DFT results

When a neutral Zr vacancy in Hf2Zr2N3 (P-1) (28-atom cell, from the pure elements) is calculated with DFT (PBEsol), the formation energy E_f is 3.53 eV.
When a neutral missing palladium atom (site 3 of 3) in Pd3NiGe4 (Pm, monoclinic) (pure-element reservoirs, 32-atom supercell) is calculated with DFT (r2SCAN), the formation energy E_f is 1.85 eV.